Calculated properties

Formula  System  Functional  Remark  ⁷⁵As isotropic hyperfine coupling constant a_iso [MHz]  ⁷⁵As anisotropic hyperfine constant b (A∥ = a + 2b) [MHz]
zinc-blende gallium monoarsenide  gallium-on-arsenic antisite, charge -1, spin 1/2, about C3v symmetry, nucleus: As with 4 Ga at 2.45 to 2.46 Å, 4.1 Å from the atom with the most spin, mean of 3 alike  DD-PBE0 on HSE06 geometries  the isotropic part lacks core polarization  31.7  16.1